Crystal & Symmetry & Case & Functional & Remark & Result \\
\hline
(0001) face of bare titanium & - & ordered monolayer of the thiol C10H5F17S (R-SH → RS* + ½ H2, R = 1H,1H,2H,2H-perfluorodecyl) & rev-vdW-DF2 & not checked against measurements; r2SCAN+rVV10's magnetism here may be an artefact; a small difference, which magnifies errors; at one density or more, without spin, though the layer may be magnetic & differential reaction energy per molecule from 2.25 to 2.69 molecules/nm² (negative = favorable) -3.4 eV; differential reaction energy per molecule from 2.69 to 3.37 molecules/nm² (negative = favorable) -2.3 eV \\
α-cristobalite SiO₂(101) with a single-silanol density of 4.9 nm⁻² & - & band of the Si-O stretch of O bonded to Hf and Si (one mode per cell) at the reacting site after the step O-H* + HfCp2Me2 → O-Hf(C5H5)2Me* + CH4, cell covering 1.6 square nanometres & rev-vdW-DF2 & the product may have lower forms & ⟨d⟩ of the stretching bonds 1.612 angstrom \\
amorphous Ga-Zn oxide (Ga:Zn = 2:1) & - & O atom (of a hydroxyl; neighbours Ga at 1.88 Å (which has 5 O), Zn at 1.90 Å (4 O); H at 0.989 Å; 0.99 Å from the defect) at interstitial H (charge +1; as a hydroxyl; nearest metals Ga at 2.4 Å, Zn at 2.5 Å, Zn at 2.6 Å, Ga at 2.7 Å and Ga at 3.0 Å) & r2SCAN with a full core hole & such values missed their lab check; a learned potential made the glass; includes a lasting rearrangement of the glass & E_onset(with defect) − E_onset(without defect) for the same atom's O K-edge absorption 1.43 eV; change in oxygen K-edge X-ray absorption centroid energy from that of the same atom without the defect 1.17 eV \\
the aqueous cleavage of the Si-H bond of Si(GeH3)3-H (a cluster model of SiGe) by acid hydrolysis with H3O⁺ & - & 3 further explicit waters, etchant at 1 mol/L, direct path with no adduct & LC-ωPBE-D3(BJ)/SMD//B3LYP-D4 & this method missed its lab check; probably too high, as the hydronium must stay beside the bond & ΔG of the reactant complex vs. separated reactants (25 °C) 34.1 kJ mol⁻¹; activation free energy ΔG‡ for Si–H scission with Si–O bond formation and 3 H transfers at 25 °C (referenced to infinitely separated reactants) 140.1 kJ mol⁻¹; G_rel of the product complex (25 °C, reference: infinitely separated reactants) 3.7 kJ mol⁻¹ \\
aqueous cleavage of the Ge-Ge bond of GeH-Ge at a corner of a ten-atom cage cut from germanium and capped with H, as on a (111) face (a cluster model of germanium) by HF & - & explicit solvation by 3 extra waters, 1 molar etchant, dissociative channel & r2SCAN-D4/SMD//B3LYP-D4 & this method missed its lab check; ωB97M-V's barriers for Ge and SiGe are far above those from measured etch rates & maximum Gibbs energy rise from the reactants or any minimum to a later transition state at 25 °C 169.1 kJ mol⁻¹; lg(k/s⁻¹) per bond from Eyring theory at 25 °C and c(etchant) = 1 mol/L -16.8 \\
amorphous In-Ga-Zn oxide (In:Ga:Zn = 1:1:4) & - & Zn atom (with a share of the trapped electrons; neighbours O at 1.95, 2.00 and 2.09 Å; nearest metal Zn at 2.59 Å; 4.69 Å from the defect) at interstitial H (charge -1; as a hydroxyl; nearest metals Zn at 2.3 Å, Zn at 2.5 Å, Zn at 2.5 Å, Zn at 2.6 Å and Ga at 2.9 Å) & LAK ΔSCF on r2SCAN geometries & not checked against measurements; a learned potential made the glass; it may ionize in a larger cell; metals trap two of the electrons, and in HSE06 such forms are almost never as stable as charge +1; includes a lasting rearrangement of the glass; without the cell's charged background, about 0.2 eV higher per unit of positive charge & Zn 2p XPS binding energy shift vs. the mean over Zn atoms in the defect-free film -0.29 eV \\
Rh(CH₂CHCH₂)(CO)₂* dissociation to Rh(CH₂CHCH)(CO)₂* + H* on CO/Rh(211) with 7.5 CO species/nm² & - & 1.07 nm² of surface per periodic cell & r2SCAN+rVV10//rev-vdW-DF2 & the same calculation in rev-vdW-DF2 missed its lab check on clean surfaces' barriers; the barrier may be too high, as the path starts above the reactants' lowest state; the layer rearranges into a higher form than its reference, and a lower one may exist; the slab's lower magnetic state isn't used & transition-state energy referenced to the vapor-phase reactant -2.42 eV \\
inward diffusion of H at the Ru(10-11) surface & - & the most weakly bound atom of an adsorbed layer of 10.6 H atoms/nm² (7 per cell), with the others left on the surface, from its most stable site up to 2.15 Å deep to that 2.15 to 4.3 Å deep, no tunneling & RPBE + harmonic transition-state theory on rescaled rev-vdW-DF2 geometries and vibrations & not checked against measurements & log₁₀ rate constant (s⁻¹) at 200 °C 5.4; log₁₀ rate constant (s⁻¹) at 300 °C 6.7; log₁₀ rate constant (s⁻¹) at 400 °C 7.7 \\
non-crystalline In–Ga–Zn oxide with [In]:[Ga]:[Zn] = 10:1:1 & - & In atom (bonded to 5 O; 3.66 Å from the defect) at an O vacancy (charge 0; the missing O was bonded to 3 In; nearest metals In at 2.1 Å, In at 2.2 Å, In at 2.8 Å, In at 3.6 Å and In at 3.6 Å) & LAK on r2SCAN geometries & such values missed their lab check, which had only other elements; a learned potential made the glass; it may ionize in a larger cell; includes a lasting rearrangement of the glass & ¹¹⁵In nuclear quadrupole coupling constant (C_Q) -135 MHz \\
(001)-oriented ferroelectric PbZr₀.₅Ti₀.₅O₃ film (P4mm) sandwiched between short-circuited nickel-terminated NiAl(001) electrodes & - & 17 cation planes thick, ending in PbO, ordered alloy, CsCl-type NiAl strained to fit the film, abrupt single-domain model, planes counted from the interface that the polarization points away from & r2SCAN+rVV10 & not checked against measurements & out-of-plane polar off-centering of cations relative to anions in cation plane 13 0.45 angstrom; out-of-plane polar off-centering of cations relative to anions in cation plane 14 0.34 angstrom; out-of-plane polar off-centering of cations relative to anions in cation plane 15 0.43 angstrom; out-of-plane polar off-centering of cations relative to anions in cation plane 16 0.36 angstrom; out-of-plane polar off-centering of cations relative to anions in cation plane 17 0.24 angstrom \\
O interstitial near the amorphous Al₂O₃/amorphous In₃GaZn₂O₈ interface & - & 2.5 Å into the amorphous In3GaZn2O8 from interface 2, bonded to 1 Ga + 2 In + 1 Zn at charge +1, bonded to 3 In + 1 Zn at charge -2 & TASK & one site in one model; not converged with the cell's size; the same calculation in HSE06 missed its lab check & Hubbard U of the defect level, U_eff, with q = -1 as the middle charge state -0.49 eV \\
α-Al2O3 & R-3c & Ga on Al's site next to Zn on Al's site, charge +1, spin 1, about C1 symmetry, nucleus: O with 3 Al at 1.88 to 1.98 Å and 1 Zn at 2.04 Å, 2.63 Å from the atom with the most spin & HSE06 & HSE06, which gave the structure, may spread the hole too far & a_iso(¹⁷O) -13.6 MHz; ¹⁷O anisotropic hfi parameter (A∥ − a)/2 -18.6 MHz; oxygen-17 quadrupole coupling constant (QCC) -4.28 MHz; η_Q 0.75; integrated spin magnetization in the atom's Voronoi volume 0.220 electrons; s-projected spin magnetization within the atom's PAW sphere 0.005 electrons \\
the reaction AlI3* → AlI2* + I* on Al-terminated Al3Ti(110) precovered with 17.9 Ti per nm² & - & 1.4 nm² cell & r2SCAN+rVV10//rev-vdW-DF2 & the same calculation in rev-vdW-DF2 missed its lab check on clean surfaces' barriers; the surface itself rearranges; the program warned about an electronic state; the saddle is mainly another motion than the bond's breaking; the clean surface's value is doubtful; further bonds break past the saddle; it binds differently on the clean surface & change in apparent activation energy relative to the clean surface, both measured from the gas phase -1.79 eV \\
cubic diamond (C) & - & substitutional iron, charge -1, spin 1/2, about C3v symmetry, nucleus: C with 4 C at 1.49 to 1.55 Å, 2.51 Å from the atom with the most spin, mean of 3 alike & PBEsol on HSE06 geometries & - & isotropic ¹³C hyperfine coupling constant -9.22 MHz; dipolar ¹³C hyperfine coupling constant T (A∥ = a_iso + 2T) 0.57 MHz; integrated spin magnetization in the atom's Voronoi volume 0.006 electrons \\
(111)-oriented Cu₂O with a clean surface & - & ligand transfer O* + SOCl2 → O-SOCl* + Cl*, which hands Cl to a top Cu atom (originally bonded to 1 O), simulation cell with a 1.24 nm² cross-section parallel to the surface & rev-vdW-DF2//r2SCAN+rVV10 & not checked against measurements; includes a rearrangement of the surface & E(product) − E(separated reactants) -2.42 eV \\
(0001)-oriented wurtzite-phase ZnO, surface-hydroxylated to 5.6 bridging OH groups/nm² & - & In atom (in C10H14InO4; bonded to 4 O, and to 2 O of the surface) of the adsorbed product of the step O-H* + In(acac)3 → O-In(acac)2* + Hacac, adsorbate coverage of 0.92 per nm² & r2SCAN ΔSCF on r2SCAN+rVV10 geometries & its lab check passed, but had no case like this; the slab has an unscreened polarization field; the slab's own field lowers the top's lines by roughly 0.2 eV against the substrate's; its calibration, in a metal, may not carry over; the product may have lower forms & BE(In 3d5/2) relative to E_vac of the surface prior to adsorption (single-line experimental calibration) 447.77 eV \\
clean (111) surface of copper & - & I atom (bonded to H, and to Cu of the surface) of intact adsorbed HI, adsorbate coverage of 1.14 per nm² & PBEsol ΔSCF on r2SCAN+rVV10 geometries & its lab check passed, but had no case like this; at best metastable, as a reacted form is lower & I 3d5/2 core-level binding energy (CLBE, Fermi-level reference, aligned to one measured peak) 620.72 eV \\
a Ga vacancy near the interface of Al2SiO5 on GaN(0001) & - & 6.1 Å into the GaN from interface 1, the Ga face, (0001), of GaN against Al2SiO5, at a site bonded to 4 N & r2SCAN & one site in one model; the defect moves or rebonds away from this site; not converged with the cell's size; a broken-symmetry spin state; the same calculation in HSE06 missed its lab check & Hubbard U of the defect level, U_eff, with q = +2 as the middle charge state -0.47 eV \\
Al(CH₃O)I₂* → Al(CH₃O)I* + I* on the Al-terminated D0₂₃ ZrAl₃(110) surface & - & - & harmonic transition-state theory on r2SCAN+rVV10//rev-vdW-DF2 & the same calculation in rev-vdW-DF2 missed its lab check on barriers & log10 of the forward rate coefficient in s⁻¹ at 200 °C 11.8; log10 of the forward rate coefficient in s⁻¹ at 300 °C 11.9; log10 of the forward rate coefficient in s⁻¹ at 400 °C 12.0; log10 of the reverse rate constant in s⁻¹ at 300 °C, per site at unit coverages 11.9; reactive sticking coefficient at 300 °C (log10) 0.0 \\
MoSi₂ & I4/mmm, tetragonal & unsupported 1.19-nm-thick nanosheet with (101) faces, made, 12 atomic layers, Si termination top and bottom, bulk-truncated d_12(Si–Mo) = 0.99 Å, ordered F adatoms (7.4 nm⁻²) on the top face only & PBEsol on rescaled r2SCAN geometries & not checked against measurements & E_ads per F atom (vs. ½ F₂, negative = exothermic, ZPE excluded) -4.00 eV \\
amorphous In-Ga oxide (In:Ga = 1:5) & - & O atom (neighbours Ga at 1.83 Å (which has 4 O), Ga at 1.88 Å (4 O), Ga at 2.14 Å (5 O)), defect-free, quenched sample 2, 1 eV broadening, energy scale calibrated to ZnO's measured peak & r2SCAN with half a core hole & not checked against measurements; a learned potential made the glass & O K-edge absorption intensity at the top of peak 1 of 2 (as a cross section) 1.16 Mb; O K-edge XAS peak cross-section (peak 2 of 2) 0.99 Mb \\
initially bare Ag(111), after adsorbing 4.6 N per nm² & - & 0.86 nm² cell & rev-vdW-DF2//r2SCAN+rVV10 & a rebuilt layer, which a real surface needn't reach; r2SCAN+rVV10 missed its lab check on level shifts & φ 5.00 eV; work function change relative to the unmodified surface 0.26 eV \\
unsupported (001) nanosheet comprising 6 cationic layers of orthorhombic Pca21-HfO₂ & - & polar along c, 1 O removed from each face per 26 Å² cell and 2 F added per O removed, polarity labels refer to the as-cut slab & HSE06 on r2SCAN+rVV10 geometries & not checked against measurements; the film left that phase as it relaxed, and what it became depends on the search; rough, as the bare film leaves this phase & reaction energy relative to the bare film per O replaced by 2 F, consuming HF and releasing H₂O (negative if favorable) -2.620 eV \\
single Au adatom at a close-packed step of fcc Co(100) & - & - & transition-state theory on r2SCAN+rVV10 with RPBE's prefactor & this method missed its lab check on barriers; the prefactor is assumed, and may be tenfold off & push-out rate per path for descending the step at 25 °C 0.054 s⁻¹; push-out rate per path for descending the step at 100 °C 27 s⁻¹; push-out rate per path for descending the step at 250 °C 32000 s⁻¹; push-out rate per path for descending the step at 400 °C 1.6e+06 s⁻¹ \\
the aqueous oxidation of the Si-Si bond of SiF3-SiH3 (a cluster model of silicon) by H2O2 with HCl & - & 3 further explicit waters, etchant at 1 mol/L, its parts already together, multistep oxidation & DLPNO-CCSD(T)/CBS//B3LYP-D4 plus ωB97M-V/SMD solvation & this method missed its lab check & maximum Gibbs energy rise from the reactants or any minimum to a later transition state at 25 °C 67.1 kJ mol⁻¹; per-bond log10 TST rate (rate in s⁻¹) for 1 M preassociated etchant at T = 25 °C 1.0 \\
first intermediate in the aqueous cleavage of the Si-O bond of SiF3-OSn(OH)3 (a cluster model of a silicate of Sn) by F⁻ & - & 3 further explicit waters, etchant at 1 mol/L, associative path; at this point: adduct & B3LYP-D4/C-PCM & - & Si–O(leaving group) distance 1.617 angstrom \\
Ge₄Se₃S & P1̄, triclinic & rhodium incorporated on the germanium sublattice, ordered alloy, Wyckoff 2i, site coordination 1 S + 2 Se, d_avg = 2.53 Å & r2SCAN+rVV10 with HSE06 band edges & - & maximum stable charge state 1 e \\
the reaction Zr(CH3)2Cp2* → Zr(CH3)Cp2* + CH3* on Si-terminated ZrSi2(021) (axes c < a < b) & - & - & RPBE//rev-vdW-DF2 & the saddle is mainly another motion than the bond's breaking & barrier height from the adsorbed reactant to the transition state 0.60 eV; transition-state energy referenced to the vapor-phase reactant 0.69 eV \\
CH adsorbed on Si-terminated Mo₃Si(110) precovered with 11.8 N per nm² & - & 1.35 nm² of surface per periodic cell & RPBE//rev-vdW-DF2 & the same calculation in rev-vdW-DF2 missed its lab check on clean surfaces; the surface itself rearranges; the layer rearranges into a higher form than its reference, and a lower one may exist; the layer has a lower arrangement that the search missed; may include a further rebuilding of the surface & formation energy with CH₄(g) and H₂(g) as reference states 1.12 eV; shift in adsorption energy vs. the clean surface (positive if weaker) -0.55 eV \\
single adatom of Al at a step of type A (square microfacet) on Au(111) & - & - & r2SCAN+rVV10 & the adatom is metastable, as it's lower once it enters or rearranges the surface & d_NN(Au) at the step foot 2.50 angstrom; atoms-in-molecules (Bader) charge at the step foot 1.72 e; Hirshfeld spin moment, absolute value, at the step's foot 0.00 μ_B \\
gaseous AsH2(vinyl) & - & name: vinylarsine & binary-encounter-Bethe (BEB) theory on G0W0 levels//ωB97X-D3(BJ) & not checked against measurements & Maxwell-averaged electron ionisation rate coefficient ⟨σv⟩ at T_e = 2 eV 3.4e-16 m³/s; Maxwell-averaged electron ionisation rate coefficient ⟨σv⟩ at T_e = 3 eV 2.7e-15 m³/s; Maxwell-averaged electron ionisation rate coefficient ⟨σv⟩ at T_e = 5 eV 1.6e-14 m³/s; Maxwell-averaged electron ionisation rate coefficient ⟨σv⟩ at T_e = 10 eV 7.9e-14 m³/s \\
6L WS₂ with layer sequence AbA–BcB–AbA–CaC–BcB–CaC (bottom to top) & - & site order: bottom to top, uppercase = anion & HSE06 on r2SCAN+rVV10 geometries & not checked against measurements & wavefunction weight on layer 5 from the bottom at the conduction band edge E_c 100 %; wavefunction weight on layer 6 from the bottom at the conduction band edge E_c 0.00 % \\